Formula & Symmetry & Case & Functional & Remark & ⁹¹Zr dipolar hyperfine term T (A∥ = a$_{iso}$ + 2T) [MHz] \\
\hline
monoclinic zirconium dioxide & P2$_{1}$/c, no. 14 & Ag$_\text{Zr}$, charge 0, spin 1/2, about C1 symmetry, nucleus: Zr with 7 O at 2.05 to 2.29 Å, 2.12 Å from the atom with the most spin & r2SCAN on HSE06 geometries & a lower, rearranged state exists; the isotropic part lacks core polarization; in a test radical the isotropic part was over 25% off the all-electron value & 0.57 \\